Computed values

According to SCAN, a Bi_Te center (site 2 of 4) in β-molybdenum ditelluride (12.5% Bi doping) has a density of states within about 0.4 eV of the Fermi level of 0.369 states/eV per atom. At the GGA-PBE level, a Cl_N center in MoN3W2 (R32) (sublattice concentration 1/12) shows a density of states within about 0.4 eV of the Fermi level of 0.509 states/eV per atom. According to r²SCAN, a Ge_P center in hexagonal sodium phosphide (P63/mmc) (sublattice concentration 1/6) has a net spin moment of the cell of 1 μB and a largest spin moment on one atom of 0.241 μB. According to PBE+D3(BJ), an isolated sheet of AsGa2Sb (P4mm) (2 ML) (remark: doubtful) has a work function of 4.91 eV. At the GGA-PBEsol level, β-gallium oxide(100) (11.9 Å thick film) shows an ionization potential of 7.07 eV. At the GGA-PBEsol level, AgSe3 (Im-3m) shows a formation energy of -0.01 eV per atom. According to PBEsol+D3(BJ), a film with its surfaces parallel to the (001) planes of silica (t ≈ 9 Å, outermost O atoms replaced with Se) has an ionization potential of 6.49 eV. At the GGA-PBE level, N4Si2Zr (I-42d) shows a volume of 10.7 Å³ per atom.